layer of atomic O on the N-terminated ε-TaN(10-11) surface, 9.5 O atoms per nm² | r2SCAN+rVV10 on rescaled rev-vdW-DF2 geometries (remark: the same calculation in rev-vdW-DF2 missed its lab check on pure metals; the layer reconstructs the surface, and other reconstructions may be lower; metastable, as a structure with a displaced host atom lies lower) | mean adsorption energy per O atom (O taken from gaseous H2O minus H2, negative if exothermic): -1.48 eV
layer of atomic O on the Si/Ti-terminated C54-TiSi2(131) surface, axes a < b < c, 5.4 O atoms/nm² | BEEF-vdW on rescaled rev-vdW-DF2 geometries (remark: the same calculation in rev-vdW-DF2 missed its lab check on pure metals) | mean adsorption energy per O atom (O taken from gaseous H2O minus H2, negative if exothermic): -1.58 eV
atomic O adsorbed as a layer on the Si-terminated (021) face of ZrSi2, axes c < a < b, 9.8 O atoms/nm² | rev-vdW-DF2 (remark: this method missed its lab check on pure metals) | mean adsorption energy per O atom (O taken from gaseous H2O minus H2, negative if exothermic): -1.33 eV